Formula & Space group & Theory & Remark & Formation energy from the elements [eV atom⁻¹] \\
\hline
CaSr$_{2}$SSe$_{2}$ & No. 15 & revTPSS & doubtful: it includes the strain energy of another functional's geometry & -2.2 \\
half-Heusler RuNbSb & No. 216 & rSCAN & - & -0.5 \\
C$_{5}$Bi$_{4}$ & No. 161 & r2SCAN+D3(BJ) & - & 1.5 \\
Al$_{3}$Ni$_{4}$Hf & No. 123 & DFT-PBEsol & - & -0.6 \\